Computed values

clean Ru(0001) compared with amorphous SiO2 with an OH density of 4.1 nm⁻², initial uptake of HfI4 after the inhibitor butanal (100 Pa; a full layer wherever it stays), 10 Pa precursor partial pressure
functional: transition-state theory on rev-vdW-DF2//r2SCAN+rVV10 (no better than guessing on published processes)
remark: this method missed its lab check on sticking probabilities; first steps on ideal surfaces, not a film's selectivity; one patch of a glass that a learned potential made; the reference surface relaxed to a lower form; the slab has a lower form; this approach missed its lab check on selectivity; uptake on Ru(0001) is rough
log10 of the uptake rate on Ru(0001) over that on SiO2 (150 °C): -4.5
log10 of the uptake rate on Ru(0001) over that on SiO2 (250 °C): -4.8
log10 of the uptake rate on Ru(0001) over that on SiO2 (350 °C): -4.7